- Rb2FeSe2 in Ibam, no. 72: r²SCAN+rVV10 electron effective mass me* along the c direction 2.4 m0, effective mass of electrons along the crystallographic a axis 44 m0
- Tl2FeF6 in P-1, no. 2: r²SCAN+U magnitude of the Fe spin magnetic moment with spin-orbit coupling 4.04 Bohr magnetons, total spin moment (SOC included) 4.10 μB per formula unit
- YCrC2 in P63/mmc, no. 194: r²SCAN mean local plus induced spin moment per Cr atom 1.52 Bohr magnetons
- SrPdPt2Si2 in P-3m1: r²SCAN ħω_p 5.84 eV, root-mean-square Fermi velocity 7.86 ×10⁵ m/s, ρ0λ product 13.1 ×10⁻¹⁶ Ω m², ωp,min 1.42 eV, max. plasma freq. 7.08 eV, best-axis ρλ 9.15 ×10⁻¹⁶ Ω m²
- Ca2Pd6P in C2/m, no. 12: r²SCAN elastic stiffness C44 22.7 GPa, elastic stiffness C55 37.6 GPa, elastic stiffness C66 33.1 GPa, elastic stiffness C15 3.4 GPa, elastic stiffness C25 1.5 GPa, elastic stiffness C35 1.9 GPa
- UV2Al20 in Fd-3m, no. 227: r²SCAN mean atomic volume 16.1 Å3/atom
- Na3Tm2ScTe6 in C2/m, no. 12: r²SCAN+rVV10 shifted to the HSE06 gap (remark: 4f levels left out) theoretical blueshift of the absorption onset from the bandgap 0.81 eV, direct absorption onset at α = 10 μm⁻¹ 2.62 eV, optical absorption coefficient for vertical transitions at a wavelength of 589 nm 0.00 per μm, ideal PCE at 0.5 μm absorber thickness (direct transitions only) 8.1 %
- C3N in Cmmm: r²SCAN+rVV10 small-sphere absorption in water over the 400–700 nm range 10 μm²/μm³, small-sphere absorption in water over the 700–1350 nm range 6.4 μm²/μm³